Computed values

formula & system & theory & remark & result \\
\hline
amorphous Al2O3 on amorphous InGa3Zn2O8 & O vacancy with added 2 H (charge +2; 0.1 Å into the amorphous Al2O3 from the interface; nearest its centre are H at 0.6 Å, H at 1.4 Å and Al at 1.8 Å) in a stack & PBEsol on HSE06 geometries & atoms' shifts narrowly missed their lab check; one small model of the interface; includes a wider rearrangement of the stack & defect-induced initial-state O 1s core-level shift for one atom 4.1 Å from the defect center 0.52 eV \\
amorphous HfO$_{2}$ on an amorphous In$_{3}$GaZn$_{2}$O$_{8}$ substrate & N on O's site with added H (charge +5; spin moment 1 μB; 1.8 Å into the amorphous In3GaZn2O8 from the interface; nearest its centre are O at 1.7 Å, H at 1.8 Å and N at 1.8 Å) in a stack & PBEsol on HSE06 geometries & atoms' shifts narrowly missed their lab check; one small model of the interface; includes a wider rearrangement of the stack; atoms move off their sites & defect-induced initial-state O 1s core-level shift for one atom 1.7 Å from the defect center 1.14 eV; defect-induced initial-state In 3d core-level shift for one atom 1.9 Å from the defect center 0.84 eV; defect-induced initial-state Zn 2p core-level shift for one atom 2.0 Å from the defect center 1.10 eV; defect-induced initial-state O 1s core-level shift for one atom 2.2 Å from the defect center 2.73 eV; defect-induced initial-state O 1s core-level shift for one atom 2.3 Å from the defect center 0.70 eV; defect-induced initial-state O 1s core-level shift for one atom 2.4 Å from the defect center 1.65 eV \\
amorphous HfO$_{2}$ on an amorphous InGa$_{3}$Zn$_{2}$O$_{8}$ substrate & O vacancy with added 2 F (charge 0; 1.4 Å into the amorphous HfO2 from the interface; nearest its centre are F at 0.8 Å, F at 1.6 Å and Hf at 1.9 Å) in a stack & PBEsol on HSE06 geometries & atoms' shifts narrowly missed their lab check; one small model of the interface; includes a wider rearrangement of the stack & defect-induced initial-state O 1s core-level shift for one atom 3.6 Å from the defect center 0.15 eV; defect-induced initial-state O 1s core-level shift for one atom 3.9 Å from the defect center -0.02 eV; defect-induced initial-state O 1s core-level shift for one atom 4.0 Å from the defect center -0.06 eV; defect-induced initial-state Ga 2p core-level shift for one atom 4.3 Å from the defect center 0.00 eV; defect-induced initial-state O 1s core-level shift for one atom 4.4 Å from the defect center -0.03 eV; defect-induced initial-state O 1s core-level shift for one atom 4.6 Å from the defect center -0.05 eV \\
SiO$_{2}$ on polar GaN surfaces & N vacancy (charge 0; spin moment 1 μB; 1.3 Å into the GaN from the interface at the Ga face (0001) of GaN; nearest its centre are O at 0.2 Å, Ga at 2.0 Å and Ga at 2.0 Å) in a stack & PBEsol on HSE06 geometries & atoms' shifts narrowly missed their lab check; one small model of the interface; atoms move off their sites & defect-induced initial-state O 1s core-level shift for one atom 0.2 Å from the defect center 2.44 eV; defect-induced ΔE$_{B}$(Ga 2p) (initial state, one atom 2.0 Å from the defect center, lower of 2 distinct values there) -0.22 eV; defect-induced initial-state Ga 2p binding-energy shift for one atom 2.0 Å from the defect center (higher-valued of 2 site types at that distance) 0.29 eV; defect-induced ΔE$_{B}$(Ga 2p) (initial state, one atom 2.1 Å from the defect center, lower of 2 distinct values there) 0.24 eV; defect-induced initial-state Ga 2p binding-energy shift for one atom 2.1 Å from the defect center (higher-valued of 2 site types at that distance) 0.36 eV; defect-induced initial-state O 1s core-level shift for one atom 2.9 Å from the defect center -0.96 eV \\
HfO$_{2}$ on (001) silicon & O vacancy (charge 0; 3.2 Å into the amorphous HfO2 from the interface; nearest its centre are Hf at 2.1 Å, Hf at 2.1 Å and Hf at 2.3 Å) in a stack & PBEsol on HSE06 geometries & atoms' shifts narrowly missed their lab check; one small model of the interface & defect-induced initial-state O 1s core-level shift for one atom 3.8 Å from the defect center -0.09 eV; defect-induced initial-state O 1s core-level shift for one atom 4.0 Å from the defect center 0.17 eV \\
monoclinic HfO2(001) on amorphous SiO2 & interstitial H (charge -1; 4.2 Å into the monoclinic HfO2 from the interface; nearest its centre are H at 0.0 Å, Hf at 2.1 Å and Hf at 2.1 Å) in a stack & PBEsol on HSE06 geometries & atoms' shifts narrowly missed their lab check; one small model of the interface & change in O 1s binding energy on introducing the defect (initial-state model, 2-atom average at 2.7 Å from the defect centre) 0.04 eV; defect-induced initial-state Hf 4f core-level shift for one atom 2.7 Å from the defect center -0.10 eV; defect-induced initial-state O 1s core-level shift for one atom 2.9 Å from the defect center 0.10 eV; change in Hf 4f binding energy on introducing the defect (initial-state model, 2-atom average at 3.0 Å from the defect centre) -0.06 eV; defect-induced initial-state O 1s core-level shift for one atom 3.1 Å from the defect center -0.20 eV; defect-induced initial-state O 1s core-level shift for one atom 3.2 Å from the defect center -0.09 eV \\
Mo(110)/a-SiO$_{2}$/Mo(110) MIM structure with 1.8 added oxygen atoms per nm² & interstitial B (1.7 Å into the amorphous SiO2 from the electrode's outer plane; nearest its centre are B at 0.0 Å, O at 1.4 Å and O at 1.4 Å) in a stack & PBEsol on r²SCAN geometries & atoms' shifts narrowly missed their lab check; one small model of the interface; the stack has a lower, rebuilt form; includes a wider rearrangement of the stack & defect-induced ΔE$_{B}$(O 1s) (initial state, one atom 1.4 Å from the defect center, lower of 2 distinct values there) 0.50 eV; defect-induced initial-state O 1s binding-energy shift for one atom 1.4 Å from the defect center (higher-valued of 2 site types at that distance) 1.27 eV; defect-induced initial-state Mo 3d core-level shift for one atom 2.3 Å from the defect center -0.10 eV; defect-induced initial-state Mo 3d core-level shift for one atom 2.4 Å from the defect center -0.25 eV; defect-induced initial-state Mo 3d core-level shift for one atom 2.7 Å from the defect center -0.04 eV; defect-induced initial-state Si 2p core-level shift for one atom 2.8 Å from the defect center 0.28 eV \\
amorphous HfO2 on amorphous In2O3 & O vacancy with 2 N in place of 2 O beside it (charge +6; 0.7 Å into the amorphous In2O3 from the interface; nearest its centre are O at 1.1 Å, Hf at 1.2 Å and N at 2.1 Å) in a stack & PBEsol on HSE06 geometries & atoms' shifts narrowly missed their lab check; one small model of the interface; includes a wider rearrangement of the stack; an unsure alignment; atoms move off their sites; the defect has rebonded away from its first site & defect-induced initial-state O 1s core-level shift for one atom 2.8 Å from the defect center 3.22 eV; defect-induced ΔE$_{B}$(In 3d) (initial state, one atom 2.9 Å from the defect center, lower of 2 distinct values there) 0.85 eV; defect-induced initial-state In 3d binding-energy shift for one atom 2.9 Å from the defect center (higher-valued of 2 site types at that distance) 1.30 eV; defect-induced initial-state In 3d core-level shift for one atom 3.1 Å from the defect center -0.06 eV; defect-induced initial-state O 1s core-level shift for one atom 3.5 Å from the defect center 0.55 eV; defect-induced initial-state Hf 4f core-level shift for one atom 3.6 Å from the defect center 0.38 eV \\
Hf$_{0.5}$Zr$_{0.5}$O$_{2}$-on-SiO$_{2}$ dielectric stack on the (001) surface of silicon & Si dangling bond (backed by three Si) (charge 0; spin moment 1 μB; 0.6 Å into the Si from the Si/SiO2 interface at the channel's upper face; nearest its centre are Si at 0.0 Å, Si at 2.3 Å and Si at 2.4 Å) in a stack & PBEsol on HSE06 geometries & atoms' shifts narrowly missed their lab check; one small model of the interface & defect-induced initial-state O 1s core-level shift for one atom 4.4 Å from the defect center 0.00 eV \\
m-HfO$_{2}$(001) between two TaN(001) contacts & O vacancy (2.0 Å into the monoclinic HfO2(001) from the electrode's outer plane; nearest its centre are N at 0.2 Å, Hf at 2.0 Å and Hf at 2.0 Å) in a stack & PBEsol on r²SCAN geometries & atoms' shifts narrowly missed their lab check; one small model of the interface; the stack has a lower, rebuilt form; atoms move off their sites & defect-induced initial-state O 1s core-level shift for one atom 3.4 Å from the defect center -0.08 eV; change in O 1s binding energy on introducing the defect (initial-state model, 2-atom average at 3.5 Å from the defect centre) -0.06 eV; defect-induced initial-state Ta 4f core-level shift for one atom 3.5 Å from the defect center -0.25 eV; defect-induced initial-state Ta 4f core-level shift for one atom 3.6 Å from the defect center 0.05 eV \\
SiO$_{2}$/Si$_{0.75}$Ge$_{0.25}$(001) system with the in-plane lattice parameter fixed to that of Si & Si dangling bond (backed by two Si and one Ge, a centre of the Pb family) (charge -1; 0.7 Å into the Si0.75Ge0.25 from the interface; nearest its centre are Si at 0.0 Å, Si at 2.3 Å and Si at 2.3 Å) in a stack & PBEsol on HSE06 geometries & atoms' shifts narrowly missed their lab check; one small model of the interface; the alloy is an ordered stand-in & defect-induced initial-state O 1s binding-energy shift for one atom 3.5 Å from the defect center (higher-valued of 2 site types at that distance) -0.32 eV; change in Si 2p binding energy on introducing the defect (initial-state model, 3-atom average at 3.7 Å from the defect centre) -0.36 eV; change in O 1s binding energy on introducing the defect (initial-state model, 2-atom average at 3.9 Å from the defect centre) -0.34 eV; defect-induced initial-state Ge 2p core-level shift for one atom 4.1 Å from the defect center -0.38 eV; defect-induced initial-state Si 2p core-level shift for one atom 4.1 Å from the defect center -0.40 eV; defect-induced Si 2p core-level binding energy shift (initial-state approximation, mean of 2 atoms at 4.2 Å from the defect centre, lower-valued of 2 groups there) -0.36 eV \\
nitrided SiO2 on the polar faces of 4H-SiC & O vacancy (charge +2; 3.9 Å into the amorphous SiO2 from the interface at the Si face (0001) of 4H-SiC; nearest its centre are O at 2.3 Å, Si at 2.3 Å and Si at 2.5 Å) in a stack & PBEsol on HSE06 geometries & atoms' shifts narrowly missed their lab check; one small model of the interface & defect-induced initial-state O 1s core-level shift for one atom 3.9 Å from the defect center 0.80 eV; defect-induced initial-state Si 2p core-level shift for one atom 4.0 Å from the defect center 1.70 eV; defect-induced initial-state Si 2p core-level shift for one atom 4.1 Å from the defect center 1.53 eV; defect-induced initial-state Si 2p core-level shift for one atom 4.2 Å from the defect center 0.66 eV \\
amorphous SiO$_{2}$ on an amorphous InGaZnO$_{4}$ substrate & interstitial O (charge 0; 3.2 Å into the amorphous InGaZnO4 from the interface; nearest its centre are O at 0.0 Å, O at 1.5 Å and In at 2.2 Å) in a stack & PBEsol on HSE06 geometries & atoms' shifts narrowly missed their lab check; one small model of the interface; includes a wider rearrangement of the stack & defect-induced initial-state O 1s core-level shift for one atom 1.5 Å from the defect center 1.45 eV; defect-induced initial-state In 3d core-level shift for one atom 2.2 Å from the defect center -0.05 eV; defect-induced initial-state In 3d core-level shift for one atom 2.6 Å from the defect center -0.34 eV; defect-induced initial-state Zn 2p core-level shift for one atom 2.6 Å from the defect center -0.26 eV; defect-induced initial-state Zn 2p core-level shift for one atom 2.7 Å from the defect center 0.21 eV; defect-induced initial-state O 1s core-level shift for one atom 2.8 Å from the defect center -0.11 eV \\
amorphous HfO$_{2}$ on an amorphous InGaZn$_{4}$O$_{7}$ substrate & O vacancy with added 2 H (charge +4; 1.0 Å into the amorphous InGaZn4O7 from the interface; nearest its centre are In at 2.1 Å, H at 2.1 Å and O at 2.3 Å) in a stack & PBEsol on HSE06 geometries & atoms' shifts narrowly missed their lab check; one small model of the interface; includes a wider rearrangement of the stack; the passivant doesn't stay bonded at the defect & defect-induced initial-state O 1s core-level shift for one atom 5.0 Å from the defect center 0.75 eV \\
orthorhombic Hf$_{0.5}$Zr$_{0.5}$O$_{2}$ thin film between (111)-oriented TiN electrodes, with 5.6 additional oxygen atoms per square nanometer & interstitial N (1.4 Å outside the electrode's outer plane that the polarization points away from; nearest its centre are N at 0.0 Å, Ti at 2.0 Å and Ti at 2.1 Å) in a stack & PBEsol on r²SCAN geometries & atoms' shifts narrowly missed their lab check; one small model of the interface; the oxide has a head-to-head domain wall; includes a wider rearrangement of the stack; atoms move off their sites & defect-induced initial-state O 1s core-level shift for one atom 3.3 Å from the defect center -0.21 eV; defect-induced initial-state O 1s core-level shift for one atom 3.4 Å from the defect center -0.39 eV \\
orthorhombic Hf0.5Zr0.5O2 between W(001) electrodes with 6.0 more O per nm² & Si on Zr's site (3.5 Å into the orthorhombic Hf0.5Zr0.5O2 from the electrode's outer plane that the polarization points towards; nearest its centre are Si at 0.0 Å, O at 1.6 Å and O at 1.6 Å) in a stack & PBEsol on r²SCAN geometries & atoms' shifts narrowly missed their lab check; one small model of the interface; the stack has a lower, rebuilt form; atoms move off their sites & defect-induced ΔE$_{B}$(O 1s) (initial state, one atom 1.6 Å from the defect center, lower of 2 distinct values there) 0.43 eV; mean defect-induced chemical shift of the oxygen 1s binding energy (initial state, 2 atoms, higher-valued of 2 environments at 1.6 Å from the defect centre) 0.87 eV; defect-induced initial-state O 1s core-level shift for one atom 1.7 Å from the defect center 1.18 eV; defect-induced initial-state O 1s core-level shift for one atom 3.0 Å from the defect center -0.39 eV; defect-induced initial-state Zr 3d core-level shift for one atom 3.0 Å from the defect center 0.21 eV; defect-induced ΔE$_{B}$(Hf 4f) (initial state, one atom 3.1 Å from the defect center, lower of 2 distinct values there) 0.25 eV \\
amorphous Al$_{2}$O$_{3}$ film on a monolayer of WSe$_{2}$ & O dangling bond (backed by one Al) (charge -1; 1.4 Å into the amorphous Al2O3 from the interface; nearest its centre are O at 0.0 Å, H at 1.6 Å and Al at 1.7 Å) in a stack & PBEsol on HSE06+D3(BJ) geometries & atoms' shifts narrowly missed their lab check; one small model of the interface; includes a wider rearrangement of the stack; a bond of the stack has broken & defect-induced initial-state O 1s core-level shift for one atom 0.0 Å from the defect center -1.29 eV; defect-induced initial-state Al 2p core-level shift for one atom 1.7 Å from the defect center -0.19 eV; defect-induced initial-state Al 2p core-level shift for one atom 1.8 Å from the defect center 0.17 eV; defect-induced initial-state O 1s core-level shift for one atom 2.3 Å from the defect center 0.52 eV; defect-induced initial-state O 1s core-level shift for one atom 2.5 Å from the defect center -0.37 eV; defect-induced initial-state O 1s core-level shift for one atom 2.7 Å from the defect center -0.48 eV \\
amorphous ZrO$_{2}$ on an amorphous Al$_{2}$O$_{3}$ substrate & O vacancy (charge +1; spin moment 1 μB; 5.6 Å into the amorphous ZrO2 from the interface; nearest its centre are O at 2.2 Å, Zr at 2.5 Å and O at 2.6 Å) in a stack & PBEsol on HSE06 geometries & atoms' shifts narrowly missed their lab check; one small model of the interface; includes a wider rearrangement of the stack & defect-induced initial-state O 1s core-level shift for one atom 2.2 Å from the defect center 0.27 eV; defect-induced initial-state Zr 3d core-level shift for one atom 2.5 Å from the defect center -0.26 eV; defect-induced initial-state O 1s core-level shift for one atom 2.6 Å from the defect center 0.27 eV; defect-induced initial-state Zr 3d core-level shift for one atom 2.6 Å from the defect center -0.04 eV; defect-induced initial-state Zr 3d core-level shift for one atom 2.7 Å from the defect center 0.09 eV; defect-induced initial-state O 1s core-level shift for one atom 2.7 Å from the defect center 0.21 eV \\
amorphous Al$_{2}$O$_{3}$ on an amorphous InGaZnO$_{4}$ substrate & O vacancy with added 2 H (charge +2; 1.7 Å into the amorphous InGaZnO4 from the interface; nearest its centre are H at 1.4 Å, O at 1.6 Å and Zn at 2.1 Å) in a stack & PBEsol on HSE06 geometries & atoms' shifts narrowly missed their lab check; one small model of the interface & defect-induced initial-state O 1s core-level shift for one atom 3.5 Å from the defect center 0.86 eV; defect-induced initial-state O 1s core-level shift for one atom 3.6 Å from the defect center 0.52 eV; defect-induced initial-state Ga 2p core-level shift for one atom 3.6 Å from the defect center 0.46 eV; defect-induced initial-state O 1s core-level shift for one atom 3.7 Å from the defect center 1.89 eV; defect-induced initial-state O 1s core-level shift for one atom 3.8 Å from the defect center 0.81 eV; defect-induced initial-state O 1s core-level shift for one atom 3.9 Å from the defect center 0.94 eV \\